formula  space group  system  method  result
AgCuZnSiSe4  I-4  -  r2SCAN meta-GGA  CBM effective mass 0.12 m_e
vacancy-ordered double perovskite Rb2SeBr6  Fm-3m  at 2 GPa  HSE06 hybrid DFT  a-axis lattice constant 10.31 Å; density ρ 4.415 g/cm^3; avg. NN distance r_NN 2.789 Å; shortest bond length from Rb to its first coordination sphere 3.647 Å; longest Rb–neighbour distance in the first coordination sphere 3.647 Å; volume change -11.81 %